Calculated properties

When a V_O–NH complex near the HfO<sub>2</sub>/Si(001) interface (0.3 Å into the amorphous HfO2 from interface 1, the upper (001) face of Si against HfO2) is calculated with HISS (remark: one site in one model; the defect moves or rebonds away from this site; a nearby site is lower; the passivant doesn't stay bonded at the defect; includes a wider rearrangement of the stack; its depth differs with its charge; not checked against measurements), the passivation reaction energy (negative = exothermic) with N<sub>2</sub> and H<sub>2</sub> molecules as reservoirs, E<sub>F</sub> at mid-gap of Si is -3.61 eV and the ΔE<sub>pass</sub> for NH<sub>3</sub> → H<sub>2</sub> passivation (exothermic < 0), E<sub>F</sub> at midgap of Si is -2.38 eV.
When a free-standing (001) film of 6 cation layers cut from monoclinic (P21/c) Hf0.5Zr0.5O2 (Hf and Zr in alternate planes, 2×1 cell, bare, doped with 1 Be for Hf and 1 O vacancy per 53 Å² cell, dopants in the middle layers) is calculated with LDA on r2SCAN+rVV10 geometries (remark: not checked against measurements; its sign can depend on which middle layer the dopants took), the change in the vacuum-level step ΔE<sub>vac</sub> due to doping (high-E<sub>vac</sub> minus low-E<sub>vac</sub> surface, labeled before doping) is 0.29 eV.
When the reaction Ge-Se + H2O → Ge-OH + H-Se of one molecule with one Ge-Se bond in a-GeSe (at one 2.4 Å bond picked for a low product, with the attacked Ge bonded to 4 Se, and the leaving Se to 2 Ge at an angle of 94° to the bond) is calculated with r2SCAN on r2SCAN+rVV10 geometries (remark: not checked against measurements; a learned potential made the glass), the E(pre-reaction complex) − E(empty glass) − E(free molecule) is 0.03 eV.
We ran ωB97M-V//r2SCAN+rVV10 on the reaction GaCl(g) + NH2* → NH(GaHCl)* (insertion in a surface bond) at a surface Al atom on otherwise hydrogen-covered AlN(0001) surface (H on three top atoms in four, a neighbouring Al bears H, 1.00 nm² cell) (remark: not checked against measurements; a lower path may exist; other bonds change too; the surface rearranged as it relaxed) and found that its ΔE‡_rev is 2.33 eV.
We ran LAK + defect scattering theory on interstitial O next to a vacancy of Al in Al3Nb [I4/mmm] (vacancy on the 2b Al site, D022 structure) (remark: not checked against measurements; only the initial slope, as a whole at.% may add far less) and found that its Δρ<sub>0</sub>,avg/c in the dilute limit is 592 μΩ cm per at.%.
When the band of the rock of CH3 bonded to N (the 2nd highest in wavenumber of 4 such; one mode per cell) at the reacting site after the step SiMe3(NMe2) → SiMe3* + NMe2* on clean Au(111) surface (1.2 nm² cell) is calculated with PBEsol (remark: such values missed their lab check in r2SCAN+rVV10; the real surface's full reconstruction is left out; the product may have lower forms), the harmonic vibrational frequency is 1073 cm^-1.
We ran r2SCAN on a Ga atom (bonded to 4 O; 2.62 Å from the defect) at interstitial H (charge -1; as a hydroxyl; nearest metals Zn at 2.5 Å, Zn at 2.6 Å, Ga at 2.6 Å, Zn at 2.7 Å and Zn at 3.0 Å) in amorphous multicomponent oxide with In, Ga and Zn cations in a mole ratio of 5:1:6 (remark: not checked against measurements; a learned potential made the glass; it may ionize in a larger cell; metals trap two of the electrons, and in HSE06 such forms are almost never as stable as charge +1; includes a lasting rearrangement of the glass; without the cell's charged background, about 0.2 eV higher per unit of positive charge; with the core hole its sign may differ) and found that its initial-state Ga 1s binding energy relative to the average for gallium in the defect-free film is -0.10 eV and its change in the atom's initial-state Ga 1s binding energy on introducing the defect is 0.14 eV.
We ran HSE06 on r2SCAN+rVV10 geometries on antipolar orthorhombic (Pbca) Hf0.5Zr0.5O2 with Zn on 3.12% of the cation sites and compensating vacancies on 1.56% of the O sites (clamped to the polar phase's (111) plane at +2% biaxial strain, in its own lowest orientation, one quasi-random Zr16Hf15ZnO63 cell) (remark: not checked against measurements) and found that its film energy relative to the polar orthorhombic phase (Pca2_1) film is 7.3 meV per formula unit.
We ran r2SCAN+rVV10//rev-vdW-DF2 on SiH<sub>2</sub>Cl<sub>2</sub> on the Si-terminated (112) surface of tetragonal WSi<sub>2</sub> bearing 4.0 N(CH<sub>3</sub>)<sub>2</sub> species per nm² (1.24 nm² cell) (remark: the same calculation in rev-vdW-DF2 missed its lab check on clean surfaces) and found that its E<sub>ads</sub> (negative if bound) is -0.38 eV and its adsorption energy relative to that on the clean surface (positive = destabilized) is 0.01 eV.
We ran r2SCAN on an O atom (bonded to 3 Ga; 3.89 Å from the defect) at interstitial H (charge -1; as H on metal; nearest metals Ga at 1.7 Å, Ga at 1.9 Å, Ga at 2.8 Å, Ga at 3.2 Å and Ga at 3.3 Å) in amorphous Ga2O3 (remark: such values missed their lab check; a learned potential made the glass; usually not the lowest form at this charge) and found that its nuclear quadrupole coupling constant C_Q of ¹⁷O is 4.28 MHz and its asymmetry parameter of the nuclear quadrupole interaction is 0.11.
When interstitial H in β-SiC (net spin 1 μB at charge 0 and 0 μB at charge -1, in a metastable form at charge 0) is calculated with r2SCAN (remark: one charge is never the lowest (negative U); from an extrapolated curve; such barriers missed their lab check, and real ones can be far lower), the hole capture barrier E<sub>b</sub> (classical, CCD, initial charge state q = -1) is 0.03 eV.
When the band of the wag of CH2 bonded to C and O (mixed with the umbrella of CH3 bonded to C; 3 modes per cell) at the reacting site after the step O-H* + Hf(OEt)4 → O-Hf(OEt)3* + EtOH on α-cristobalite SiO<sub>2</sub>(101) surface with 4.9 single silanol groups per nm² (1.6 nm² cell) is calculated with rev-vdW-DF2 (remark: not checked against measurements; the product may have lower forms), the I<sub>IR</sub> per cell (E ⊥ surface) is 6.0 km/mol.
We ran PBEsol on the band of the symmetric Si-H stretch of SiH3 bonded to Si (one mode per cell) at the reacting site after the step SiH3CH3(g) → SiH3* + CH3* (at the two atoms of one dimer (bare Si and bare Si)) on otherwise H-covered Si(001)-2×1 (2.4 nm² cell) (remark: the product may have lower forms) and found that its average interatomic distance in the bonds that stretch is 1.501 angstrom.
We ran rev-vdW-DF2//r2SCAN+rVV10 on the removal of one surface atom as Rh(g) on rhodium (100) surface, bare before adsorption, with 13.9 × 10¹⁴ N atoms/cm² adsorbed (1.15 nm² cell) (remark: not checked against measurements; a rebuilt layer, which a real surface needn't reach; an upper bound; r2SCAN+rVV10's magnetism here may be an artefact) and found that its E<sub>rem</sub>, lowest value among the sites found, any ligands sourced from the surface is 7.17 eV.
We ran harmonic transition-state theory on optB88-vdW//rev-vdW-DF2 on NHNH* → 2 NH* on Pt(111) (remark: the same calculation in rev-vdW-DF2 missed its lab check on barriers) and found that its log10 k<sub>fwd</sub> (s⁻¹) at 200 °C is -1.5, its log10 k<sub>fwd</sub> (s⁻¹) at 300 °C is 1.1, its log10 k<sub>fwd</sub> (s⁻¹) at 400 °C is 2.9, its log10 of the reverse reaction rate per site in s⁻¹ at unit coverages and 300 °C is -9.3 and its log₁₀ of the surface reaction probability per collision from the gas phase at 300 °C is -3.7.
When the band of the bend of OH bonded to Ga and In (the 4th highest in wavenumber of 4 such; one mode per cell) at the reacting site before the step O-H* + MoO2Cl2 → O-MoO2Cl* + HCl on a-InGaZnO<sub>4</sub> terminated by OH at an areal density of 6.9 nm⁻² (1.2 nm² cell) is calculated with PBEsol (remark: not checked against measurements; one small patch, and a learned potential made the glass; less sure, as it couples to atoms that were held), the I<sub>IR</sub> per cell (E ⊥ surface) is 17 km/mol.
We ran LDA on Ca-doped wurtzite ZnS with Ca on 16.7% of cation sites (stress-free, one quasi-random Zn40Ca8S48 cell, lowest unconstrained path found for polarization reversal in 48 formula units) (remark: not checked against measurements) and found that its ferroelectric switching barrier is 62.2 meV per formula unit.
When the reaction Ni(CH2CHCH2)(Cp)* → Ni(CH2CHCH)(Cp)* + H* on Al/Ni-terminated NiAl(110) precovered with 22.4 Ni per nm² (0.94 nm² cell) is calculated with r2SCAN+rVV10//rev-vdW-DF2 (remark: the same calculation in rev-vdW-DF2 missed its lab check on clean surfaces' barriers; the surface itself rearranges; may include the slab's own magnetism; the program warned about an electronic state; an adsorbate's ring lies on the surface, and has nearly left its metal; an adsorbed state may be short-lived; the layer rearranges into a higher form than its reference, and a lower one may exist; only an estimate, as no saddle converged), the reaction barrier measured from the adsorbed reactant is 0.38 eV.
We ran r2SCAN + transition-state theory with a kT/h prefactor on a regular Si-O bond near the interface of SiO<sub>2</sub> on the polar faces of 4H-SiC (model 3) (0.2 Å into the amorphous SiO2 from interface 1, the Si face, (0001), of 4H-SiC against SiO2, total charge 0, reaction: Si-O + H2O → Si-OH + H-O) (remark: one path at one site in one model; a route with other bond changes is lower; HSE06 and r2SCAN have different tops; r2SCAN's zero-point terms may not suit the hybrids; not checked against measurements) and found that its order of magnitude, log10(k/s⁻¹), of the forward rate with zero-point vibrational energy correction at 125 °C is -9.3, its order of magnitude, log10(k/s⁻¹), of the forward rate with zero-point vibrational energy correction at 400 °C is 0.0, its log10(k<sub>rev</sub>/s⁻¹) with zero-point energy correction at 125 °C is -12.1 and its log10(k<sub>rev</sub>/s⁻¹) with zero-point energy correction at 400 °C is -1.6.
When the ligand redistribution Co(CH<sub>2</sub>CHCH<sub>2</sub>)(CO)<sub>3</sub>(g) + SiH<sub>2</sub>I<sub>2</sub>(g) → CoI(CO)<sub>3</sub>(g) + SiH<sub>2</sub>ICH<sub>2</sub>CHCH<sub>2</sub>(g) is calculated with ωB97X-D3(BJ), the ΔS‡(298 K, 1 bar) from separated reactants on the triplet surface is -147.1 J/(mol K) and the ΔZPVE from separated reactants to the transition state on the triplet PES is -8.7 kJ/mol.
We ran HSE06 on substitutional Ag on the Zn site neighboring a Zn vacancy in wurtzite ZnO (net spin 1 μB at charge -2 and 0 μB at charge -3) (remark: the pair isn't bound at some charges; such barriers missed their lab check, and real ones can be far lower) and found that its classical electron capture barrier at charge -2 from the configuration coordinate diagram is 0.20 eV, its Marcus electron-capture barrier, q = -2 is 0.16 eV and its Marcus-theory energy barrier to hole capture, initial charge -3 is 0.47 eV.
When Ar bound to the Al vacancy in trigonal Ni<sub>2</sub>Al<sub>3</sub> [P-3m1, #164] (the lowest of the inequivalent Al sites, Ar next to 5 Al and 2 Ni, host Ni displaced off the lattice sites) is calculated with r2SCAN, the lowest of the three local vibrational mode energies of Ar (host atoms fixed) is 15 meV, the Ar vibrational energy ħω (middle of three modes, frozen host lattice) is 21 meV and the highest of the three localised-mode energies of argon (frozen host) is 25 meV.
We ran r2SCAN+rVV10 on rev-vdW-DF2 geometries on an ordered monolayer of the carboxylic acid C7H5F9O2 (R-COOH → RCOO* + ½ H2, R = 1H,1H,2H,2H-perfluorohexyl) on bare Ta(110) (2.61 molecules per nm², 1 per cell) (remark: this kind of calculation missed its lab check; such changes were mostly too negative; a carboxylate has bent over, and binds through its carbon too) and found that its work function shift relative to the uncoated surface is -0.65 eV.
When the reaction OH(surface) + 1/2 F2(g) → F(surface) + 1/2 O2(g) + 1/2 H2(g) on hydroxylated, reconstructed SrO-terminated (001) surface of tetragonal SrTiO<sub>3</sub>, with OH bridging two Sr and lattice OH, after replacing 0.8 OH per nm² by F (1.21 nm² cell) is calculated with rev-vdW-DF2//r2SCAN+rVV10 (remark: not checked against measurements), the average ΔE of reaction over the coverage range from zero to the present coverage is -1.04 eV.
When the etch step *RuO3 + *O → RuO4(g) (the Ru is an adatom, and takes O from the terrace) on O-covered Ru(10-10) (1.1 O atoms per nm² on the terrace) (0.92 nm² cell) is calculated with rev-vdW-DF2//r2SCAN+rVV10 (remark: not checked against measurements; its electronic state is in doubt; r2SCAN+rVV10's magnetism here may be an artefact), the ΔE<sub>rxn</sub> (to separated products) is 7.25 eV, the energy change of the surface reaction up to the adsorbed products, without desorption is 0.12 eV and the desorption energy of the gaseous reaction product is 7.13 eV.
We ran HSE06 on r2SCAN+rVV10 geometries on a monolayer of Al<sub>2</sub>SeTe<sub>2</sub> adopting the α-In<sub>2</sub>Se<sub>3</sub> structure, layer sequence Te–Al–Se–Al–Te from top to bottom (uniform polarization reversal at fixed lattice) (remark: not checked against measurements; not at this method's own saddle) and found that its uniform polarization reversal barrier is 116.23 meV per 5-atom cell.
We ran r2SCAN on C on O's site next to C on O's site in HfZrO4 [Pc] (polar orthorhombic phase, Hf and Zr in alternate (001) planes, charge +4, at a 4-fold site of O, C1 symmetry, local vibrational mode: the 2nd highest of 4) (remark: its lab check passed, but had no case like this; the structure may be metastable in r2SCAN) and found that its harmonic isotopic shift Δν of the doubly labelled ¹³C₂ defect relative to the ¹²C₂ defect is -32.1 cm^-1.
We ran r2SCAN on an O atom (neighbours Zn at 1.94 Å (which has 4 O), Zn at 2.00 Å (3 O), Zn at 2.00 Å (4 O), Zn at 2.13 Å (4 O); 2.59 Å from the defect) at an O vacancy (charge 0; the missing O was bonded to 4 Zn; nearest metals Zn at 1.6 Å, Zn at 1.8 Å, Zn at 1.9 Å, Zn at 2.1 Å and Zn at 3.5 Å) in amorphous In-Zn oxide (In:Zn = 1:3) (remark: not checked against measurements; a learned potential made the glass; with the core hole its sign may differ) and found that its initial-state O 1s binding energy relative to the average for oxygen in the defect-free film is 0.39 eV and its change in the atom's initial-state O 1s binding energy on introducing the defect is 0.64 eV.
When an O atom (bonded to 1 In and 3 Zn; 3.67 Å from the defect) at an O vacancy (charge +2; the missing O was bonded to 4 Zn; nearest metals Zn at 1.9 Å, Zn at 1.9 Å, Zn at 2.1 Å, Zn at 2.3 Å and Zn at 3.4 Å) in non-crystalline In-Zn oxide of metal composition In:Zn = 1:5 is calculated with LAK on r2SCAN geometries (remark: such values missed their lab check; a learned potential made the glass; includes a lasting rearrangement of the glass), the nuclear quadrupole coupling constant C_Q of ¹⁷O is -2.39 MHz.
When a Zn atom (bonded to 4 O at 1.94 to 2.04 Å) in amorphous multicomponent oxide with In, Ga and Zn cations in a mole ratio of 5:1:3 (defect-free, quenched sample 6) is calculated with HSE06 on r2SCAN geometries (remark: such values missed their lab check; a learned potential made the glass), the ⁶⁷Zn quadrupolar coupling constant C_Q is 18.8 MHz.
We ran RPBE on chlorine diffusion along the Σ=5 (001) twist boundary of face-centred cubic Ir (remark: the same calculation in r2SCAN missed its lab check; may depend on the cell's width) and found that its change in diffusion activation energy from bulk to boundary (direction of lowest activation energy) is -0.73 eV and its Q<sub>gb</sub>,min − Q<sub>bulk</sub> + E<sub>seg</sub> is -2.78 eV.
When gaseous W(tBu)Cl5 (name: (tert-butyl)pentachlorotungsten) is calculated with binary-encounter-Bethe (BEB) theory on G0W0 levels//ωB97X-D3(BJ) (remark: not checked against measurements), the total electron-impact ionization cross section at 70 eV is 34.5 Å², the total electron-impact ionization cross section at 100 eV is 33.1 Å², the total electron-impact ionization cross section at 200 eV is 25.6 Å², the total electron-impact ionization cross section at 500 eV is 14.7 Å² and the total electron-impact ionization cross section at 1000 eV is 8.83 Å².